First-principles data

[PBEsol] Li₃Te₄TaO₁₂ [P1]: hole mass (harmonic mean over directions) = 2.602 m_e
[r2SCAN+D3(BJ)-ATM] ordered W₀.₅Mo₀.₅S₁.₅Se₀.₅ [P3m1], +2% biaxial strain in the (0001) plane: hole mass (harmonic mean over directions) = 0.682 m_e, energy relative to the unstrained cell = 12.65 meV/atom, mean in-plane stress, positive in tension = 5.231 GPa
[LDA] K₂LiVS₄ [Fddd]: hole mass (harmonic mean over directions) = 1.660 m_e
[GLLB-SC] BeHg3Zn2S6 [Cm]: hole mass (harmonic mean over directions) = 0.400 m_e
[PBE] Zn5S2Se3 [I-4m2], +0.5% biaxial strain in the (100) plane: hole mass (harmonic mean over directions) = 0.275 m_e, energy relative to the unstrained cell = 0.316 meV/atom, mean in-plane stress, positive in tension = 0.591 GPa
[GLLB-SC] H₂ZrTeO₆ [R3̄], at 8 GPa (remark: doubtful): hole mass (harmonic mean over directions) = 1.355 m_e
[PBE] BaSnTi₂O₆ [Amm2] (remark: doubtful): hole mass (harmonic mean over directions) = 1.300 m_e
[PBEsol] KScHf₂O₆ [Amm2]: hole mass (harmonic mean over directions) = 1.753 m_e